DFT results

When an In atom (neighbours O at 2.05, 2.11, 2.16, 2.18, 2.24 and 2.36 Å; nearest metal Zn at 2.98 Å; 4.3 Å from the defect) at interstitial H (charge 0; as H on metal; nearest metals Zn at 1.8 Å, Zn at 1.8 Å, Zn at 3.4 Å, Zn at 3.4 Å and Ga at 3.5 Å) in InGaZnO4 in a low-density amorphous state at 5.53 g/cm³ is calculated with r²SCAN (remark: a learned potential made the glass; this form is never the stable one in HSE06), the net s spin on the atom (in its PAW sphere) is -0.001 electrons, the net p spin on the atom (in its PAW sphere) is 0.000 electrons and the net d spin on the atom (in its PAW sphere) is 0.001 electrons.